compound & system & theory & remark & net s spin on the atom (in its PAW sphere) [electrons] & net p spin on the atom (in its PAW sphere) [electrons] & net d spin on the atom (in its PAW sphere) [electrons] \\
\hline
amorphous indium zinc oxide with an atomic In:Zn ratio of 1:1 & Zn atom (neighbours O at 1.91, 1.93 and 2.00 Å; nearest metal Zn at 2.78 Å; 2.27 Å from the defect) at an O vacancy holding one H (charge 0; as H on metal; the missing O was bonded to 1 In and 2 Zn; nearest metals Zn at 1.6 Å, In at 2.1 Å, Zn at 2.3 Å, In at 2.9 Å and Zn at 3.4 Å) & HSE06 on r2SCAN geometries & a learned potential made the glass; this form is never the stable one in HSE06 & 0.024 & 0.037 & 0.014 \\